Computed values

According to r2SCAN+rVV10, Sn₄Te₃S in #36 has a formation energy of -0.32 eV per atom.
According to HSE06 hybrid DFT, a (100)-oriented surface of AgZn₂GaO₄ in #121 (12.0 Å thin film) has an ionization energy of 7.63 eV.
At the r2SCAN meta-GGA level, a (110)-oriented surface of Au₄Si in #121 (4.0 Å thin film) shows a theoretical band gap of 0.00 eV.
At the r2SCAN-L level, Zr₂MoRh in #225 shows a density of states within about 0.2 eV of the Fermi level of 0.804 states/eV per atom and a mean Fermi velocity of 3.855 10⁵ m/s.